formula & case & method & remark & log10 of the uptake rate on Mo(110) over that on bare Al2O3 (250 °C) & log10 of the uptake rate on Mo(110) over that on bare Al2O3 (400 °C) & log10 of the uptake rate on Mo(110) over that on bare Al2O3 (550 °C) \\
\hline
bare Mo(110) versus bare amorphous Al2O3 & initial uptake of MoOCl4 with no inhibitor, precursor at 10 Pa & transition-state theory on optB88-vdW//r2SCAN+rVV10 (no better than guessing on published processes) & r2SCAN+rVV10 missed its lab check on sticking probabilities; first steps on ideal surfaces, not a film's selectivity; one patch of a glass that a learned potential made; this approach missed its lab check on selectivity; uptake on Mo(110) may be too high & 0.0 & 0.0 & 0.1 \\